Simulation summary

| Compound | System | Functional | Remark | Segregation energy from a substitutional site in bulk Cu (negative if bound) [eV] |
|---|---|---|---|---|
| Mg at the Σ3 (112)[1-10] symmetric tilt grain boundary in fcc Cu | substituting for Cu 1.1 Å from the boundary plane, one solute atom per 0.63 nm² | r2SCAN | this method missed its lab check | 0.03 |